DFT results

the reaction cyclo[C(CH3)(SiH)CHCHCHCH]* → cyclo[C(CH3)(Si)CHCHCHCH]* + H* on Si-terminated ZrSi2(021) (axes c < a < b) | harmonic transition-state theory on RPBE//rev-vdW-DF2 | 200 °C forward rate constant, log10(k/s⁻¹) 13.0 | 300 °C forward rate constant, log10(k/s⁻¹) 13.1 | 400 °C forward rate constant, log10(k/s⁻¹) 13.1 | 300 °C reverse rate constant per site at unit coverages, log10(k/s⁻¹) 3.5
HfZrO<sub>4</sub> [No. 7], W<sub>Hf</sub>–H<sub>i</sub> pair, net spin moment: 1 μB for charge 0, 2 μB for charge -1, metastable defect configuration for charge -1 | DD-r2SCAN | (0/-) thermodynamic transition level above the valence band edge 4.59 eV | (0/-) thermodynamic transition level below the conduction band edge 1.74 eV
monoclinic ZrO2 [P21/c], N on O's site, on the O site with 3 Zr neighbours at a mean 2.09 Å, net spin 1 μB at charge +4 and 0 μB at charge +3, in a metastable form at charge +4 | hybrid DFT (HSE06) (remark: it has rearranged away from the named sites; one charge is never the lowest (negative U); the spin is unsure) | (4+/3+) thermodynamic transition level above the valence band edge 1.47 eV | (4+/3+) thermodynamic transition level below the conduction band edge 3.82 eV
individual sulfur adatom on the surface of monolayer 1T-SnS<sub>2</sub> | r2SCAN+rVV10 (remark: not checked against measurements) | atomic adsorption energy with respect to the isolated atom (negative means binding) -1.980 eV